First-principles data

At the BLYP level, Ir6Zn3ZrAl2 (Immm, No. 71) ((100) plane strained biaxially by -0.75%) shows a density of states within about 0.4 eV of the Fermi level of 0.237 states/eV per atom.
According to rev-vdW-DF2, SrAgI6 (P-1) has a density of states within about 0.4 eV of the Fermi level of 0.376 states/eV per atom.
According to SOGGA11, 9R-BaRuO3 (+0.8% [0001] uniaxial strain) has a density of states within about 0.4 eV of the Fermi level of 0.586 states/eV per atom, an energy relative to the unstrained cell of 0.385 meV/atom and a uniaxial stress, positive in tension of 1.568 GPa.
According to MS1, V4WCr (P4/mmm, No. 123) has a density of states within about 0.4 eV of the Fermi level of 1.218 states/eV per atom.
At the r2SCAN meta-GGA level, AlNb2Mo3 (P2/m, No. 10) shows a density of states within about 0.4 eV of the Fermi level of 0.791 states/eV per atom.
At the optB86b-vdW level, Pb3GeTe8 (P422, No. 89) shows a density of states within about 0.4 eV of the Fermi level of 0.209 states/eV per atom.
According to WC, Y2HfZrSb2 (Immm, No. 71) has a density of states within about 0.4 eV of the Fermi level of 0.905 states/eV per atom and an energy of mixing from YZrSb and YHfSb in the I4/mmm structure of 1.465 meV/atom.
At the vdW-DF-cx level, Cd3Cu3S2Se4 (P-3m1, No. 164) (remark: doubtful) shows a density of states within about 0.4 eV of the Fermi level of 0.362 states/eV per atom.
According to DFT-LDA, Nb6Mo4CoRu (I4/mmm, No. 139) has a density of states within about 0.4 eV of the Fermi level of 0.815 states/eV per atom and a largest spin moment on one atom of 0.000 μB.
At the DFT (PBEsol) level, LaNi2As2 (Fmmm, No. 69) shows a density of states within about 0.4 eV of the Fermi level of 0.510 states/eV per atom.
At the r2SCAN meta-GGA level, Mg2Sn4Bi3As (Cm, No. 8) shows a density of states within about 0.4 eV of the Fermi level of 0.309 states/eV per atom.
At the AM05 level, Ti3AlN2 (P6_3/mmc, No. 194) shows a density of states within about 0.4 eV of the Fermi level of 0.460 states/eV per atom.
At the r²SCAN+rVV10 level, MgMoSe4 (C2/c, No. 15) shows a density of states within about 0.4 eV of the Fermi level of 0.336 states/eV per atom and a highest zone-centre vibration of the computed cell of 332.9 cm⁻¹.
At the MS-PBEl level, rock salt YSb shows a density of states within about 0.4 eV of the Fermi level of 0.130 states/eV per atom.
At the HSE03 level, HfMoSn2S8 (C2/m) (at 1 GPa) shows a density of states within about 0.4 eV of the Fermi level of 0.332 states/eV per atom.
According to r2SCAN meta-GGA, CrFePd8Au2 (Fmmm) (remark: not the ground state) has a density of states within about 0.4 eV of the Fermi level of 0.902 states/eV per atom, a spin polarisation near the Fermi level of 7.68 %, a highest zone-centre vibration of the computed cell of 237.9 cm⁻¹, a largest spin moment on one atom of 3.591 μB and an energy of mixing from FePd4Au and CrPd4Au in the Pmmm structure of 7.793 meV/atom.
At the HISS level, Nb3Mn2Ag (P4/mmm) shows a density of states within about 0.4 eV of the Fermi level of 0.541 states/eV per atom.
At the DFT-LDA level, La3Bi6Sb2As (C2/m) shows a density of states within about 0.4 eV of the Fermi level of 0.541 states/eV per atom and an energy of mixing from LaBi2Sb and LaBi2As in the P4/mmm structure of -0.967 meV/atom.
At the DFT-LDA level, TiTe2Se (P21/m) shows a density of states within about 0.4 eV of the Fermi level of 0.301 states/eV per atom and a highest zone-centre vibration of the computed cell of 284.3 cm⁻¹.
According to HSE06 hybrid DFT, MgCd2Nd (Fm-3m, No. 225) (remark: doubtful: the run may have ended in a false, metastable or unconverged electronic or spin state) has a density of states within about 0.4 eV of the Fermi level of 1.258 states/eV per atom, a spin polarisation near the Fermi level of 58.58 % and a largest spin moment on one atom of 3.675 μB.
At the DFT (PBEsol) level, Hf2ZrTa3Cu2 (I4mm, No. 107) (remark: doubtful: it relaxed to a cell whose proportions differ from the given one's by over 8%) shows a density of states within about 0.4 eV of the Fermi level of 0.984 states/eV per atom, a shear modulus (Hill average) of 39.85 GPa, a Young's modulus (Hill average) of 109.9 GPa, a highest zone-centre vibration of the computed cell of 211.5 cm⁻¹, an energy of mixing from HfZr2Cu and HfTa2Cu in the P4/mmm structure of 35.62 meV/atom and a Poisson's ratio (Hill average) of 0.379.
At the DFT-LDA level, MoP (P-6m2, No. 187) shows a density of states within about 0.4 eV of the Fermi level of 0.395 states/eV per atom.
At the rev-vdW-DF2 level, BaCa3Sn8 (R32, No. 155) shows a density of states within about 0.4 eV of the Fermi level of 0.315 states/eV per atom.
At the DFT (PBEsol) level, Zr6Ag3AlIn2 (Cmmm, No. 65) shows a density of states within about 0.4 eV of the Fermi level of 0.755 states/eV per atom, a shear modulus (Hill average) of 46.83 GPa, a Young's modulus (Hill average) of 123.4 GPa, a highest zone-centre vibration of the computed cell of 261.2 cm⁻¹, an energy of mixing from Zr2AgAl and Zr2AgIn in the P4/mmm structure of 7.258 meV/atom and a Poisson's ratio (Hill average) of 0.317.
According to HSEsol, PdAu4In (P-1, No. 2) has a density of states within about 0.4 eV of the Fermi level of 0.261 states/eV per atom.
According to HSE06 hybrid DFT, Sr2PdPtBi2 (Pc, No. 7) has a density of states within about 0.4 eV of the Fermi level of 0.351 states/eV per atom, a shear modulus (Hill average) of 20.70 GPa, a Young's modulus (Hill average) of 55.46 GPa, a Poisson's ratio (Hill average) of 0.340, a longitudinal speed of sound in a polycrystal of 3.142 km/s and a transverse speed of sound in a polycrystal of 1.548 km/s.
According to rVV10, Zr4P2SeS3 (Pm, No. 6) has a density of states within about 0.4 eV of the Fermi level of 0.345 states/eV per atom, a shear modulus (Hill average) of 29.60 GPa, a Young's modulus (Hill average) of 74.62 GPa, a highest zone-centre vibration of the computed cell of 367.3 cm⁻¹, an energy of mixing from Zr2PS2 and Zr2PSe2 in the R-3m structure of 0.932 meV/atom and a Poisson's ratio (Hill average) of 0.261.
At the HSE06 hybrid DFT level, VCuAl (P4/nmm, No. 129) shows a density of states within about 0.4 eV of the Fermi level of 0.355 states/eV per atom.
At the DFT-LDA level, YScSeS (Pm, No. 6) shows a density of states within about 0.4 eV of the Fermi level of 0.447 states/eV per atom.
According to r²SCAN+SOC, W2ZnO4 (Fd-3m, No. 227) ((111) plane strained biaxially by -1.5%) has a density of states within about 0.4 eV of the Fermi level of 0.394 states/eV per atom.
According to HSE06 hybrid DFT, Na2Ni3 (C2/m, No. 12) has a density of states within about 0.4 eV of the Fermi level of 0.355 states/eV per atom, a spin polarisation near the Fermi level of -43.61 % and a largest spin moment on one atom of 0.985 μB.
At the HISS level, CrGa4 (Im-3m, No. 229) (remark: doubtful) shows a density of states within about 0.4 eV of the Fermi level of 0.086 states/eV per atom.